First-principles data

InGaP$_2$ (Cmmm), (3+3) SL by GFN1-xTB (tight binding) → V/N 25.4 Å3/atom